Computed values

Q: What does GGA-PBE give for CaFe2Se4 (Fd-3m, cubic) (remark: not the ground state)?
A: The theoretical density is 4.990 g cm⁻³, the average distance from each atom to its closest neighbor is 2.514 Å, the a-axis length is 10.76 Å and the ⟨d⟩ from the Fe site to its 6 NNs is 2.477 Å.

Task: estimate the MACE-MPA-0 (machine-learned potential) result for RuIr2Co2 (I4/mmm, tetragonal).
Answer: bulk modulus B0 294 GPa

Q: What does r²SCAN give for B4P2AsSb (Cm, monoclinic)?
A: The shear modulus (VRH average) is 133.2 GPa, the E_VRH is 303.6 GPa, the ν (Hill average) is 0.140, the estimated Vickers hardness (empirical correlation) is 20.11 GPa and the polycrystalline P-wave velocity is 8.336 km s⁻¹.

Task: estimate the GGA-PBEsol result for MoAg (Cmmm) (+2.4% uniaxial strain along [100]).
Answer: a-axis length 3.492 Å, b 3.948 Å, lattice parameter c 4.567 Å, theoretical density 10.75 g cm⁻³, average distance from each atom to its closest neighbor 2.635 Å and d_min(Ag–first shell) 2.635 Å

Q: What does GGA-PBEsol give for Zr2Ga3Al3 (I-4m2) (+0.8% biaxial strain in the (001) plane)?
A: The a-axis length is 4.001 Å, the lattice parameter c is 17.01 Å, the theoretical density is 5.764 g cm⁻³, the average distance from each atom to its closest neighbor is 2.825 Å, the d_min(Al–first shell) is 2.829 Å and the longest Al–X distance (X = first-shell neighbor) is 3.020 Å.

Q: What does GGA-PBE give for 4H-SiC (+3.6% (0001) biaxial strain)?
A: The E(ε) − E(0) is 44.72 meV atom⁻¹ and the mean biaxial stress (tension positive) is 17.89 GPa.

Task: estimate the PBE+D3(BJ) result for NbW3SSe7 (P3m1, trigonal).
Answer: volume 20 Å³ per atom

Q: What does GGA-PBE give for ZrVSi (P4/nmm, tetragonal) (+3% shear, axes [001] and [100])?
A: The electronic DOS in a window of about ±0.2 eV centered on the Fermi energy is 0.500 states/eV per atom, the E(ε) − E(0) is 4.792 meV atom⁻¹ and the shear stress is 3.100 GPa.